DFT results

- AlB3As4 [P-43m], -4.5% biaxial strain in the (001) plane: DFT (PBEsol) cell volume per atom 14.9 Å³ per atom
- MgPbSSe [R3m]: DFT (PBEsol) cell volume per atom 22.9 Å³ per atom
- GaAg2Ba [R-3m], +0.5% biaxial strain in the (0001) plane: DFT (PBEsol) cell volume per atom 25.9 Å³ per atom
- Al2PAs [R3m], +1.5% biaxial strain in the (0001) plane: r2SCAN meta-GGA cell volume per atom 22.2 Å³ per atom
- SnTi3 [Pm-3m]: revPBE cell volume per atom 18.4 Å³ per atom
- ordered Si0.5Ge0.5 [Cm], -0.8% biaxial strain in the (010) plane: DFT (PBE) cell volume per atom 21.8 Å³ per atom
- HfSi5N8 [F-43m]: GFN1-xTB (tight binding) cell volume per atom 9.7 Å³ per atom
- AgNaClBr [R3m], +3% biaxial strain in the (0001) plane: PBE+D3 cell volume per atom 24.3 Å³ per atom